DFT results

We ran LDA on r2SCAN+rVV10 geometries on a slab model of the orthorhombic Pbcn HfO$_{2}$ (100) surface (free-standing, 6 cation layers) (ε$_{∥}$ = +1.5% (biaxial), both faces clean, (hkl) in the 4.9 × 5.7 × 5.2 Å setting) (remark: not checked against measurements) and found that its γ$_{surf}$ (mean of both faces, relative to the equally strained crystal) is 2.0 J m-2, its energy difference ΔE relative to the undeformed monoclinic (P21/c) bulk crystal is 834.0 meV per cation, its ΔE$_{bulk}$ of the parent crystal at the same strain vs. the strain-free m-phase (P21/c) is 204.6 meV per cation and its vacuum-level difference ΔE$_{vac}$ between the two sides (absolute value) is 0.00 eV. When a free-standing (101) film of 12 cation layers cut from polar orthorhombic (Pca21) Hf0.5Zr0.5O2 (polar axis c, Hf and Zr in alternate planes, 1×2 cell, with 1 × (O²⁻ added on the positive face and O²⁻ taken off on the negative face) per 74 Å² cell) is calculated with r2SCAN on r2SCAN+rVV10 geometries (remark: not checked against measurements), the γ$_{surf}$ (mean of both faces) is 1.8 J m-2, the excess energy over the monoclinic bulk crystal (space group P21/c) is 402.3 meV per cation, the parent bulk phase energy with the monoclinic (P21/c) bulk set to zero is 54.6 meV per cation, the total-energy difference from the pristine slab per charge pair introduced at the surfaces (negative = stabilizing) is -2.229 eV and the E$_{vac}$(P+ face) − E$_{vac}$(P− face) is 0.96 eV. When a free-standing (001) film of 4 cation layers cut from monoclinic (P21/c) ZrO2 (bare) is calculated with r2SCAN on r2SCAN+rVV10 geometries (remark: not checked against measurements), the γ$_{surf}$ (mean of both faces) is 1.6 J m-2, the excess energy over the monoclinic bulk crystal (space group P21/c) is 650.4 meV per cation and the vacuum-level difference ΔE$_{vac}$ between the two sides (absolute value) is 0.00 eV.